First-principles data

With r²SCAN on HSE06 geometries, we obtain for Si-site Ir in 4H-silicon carbide in P6$_{3}$mc (4H polytype, charge 0, spin 1/2, on the hexagonal site of Si, about Cs symmetry, nucleus: C with 4 Si at 1.87 to 1.88 Å, 4.79 Å from the atom with the most spin) a N↑ − N↓ in the atom's Voronoi cell of 0.014 electrons.